Calculated properties

r2SCAN run on C on O's site with added H near the interface of amorphous HfO2 on amorphous InGa3Zn2O8, 6.8 Å into the amorphous InGa3Zn2O8 from interface 2 (remark: one site in one model; one charge is only metastable; the glass itself may hold the carrier; includes a wider rearrangement of the stack; the same calculation in HSE06 missed its lab check) finished: E(+1/0) − EV, with EV of amorphous InGa3Zn2O8 = 2.20 eV
r2SCAN run on O-site N near the a-Al2O3/a-InGa3Zn2O8 interface, 0.2 Å into the amorphous InGa3Zn2O8 from interface 1, at a site bonded to 1 Al + 1 Ga + 1 Zn (remark: one site in one model; a metastable level in HSE06; the glass itself may hold the carrier; not converged with the cell's size; the same calculation in HSE06 missed its lab check) finished: E(+1/0) − EV, with EV of amorphous InGa3Zn2O8 = 0.89 eV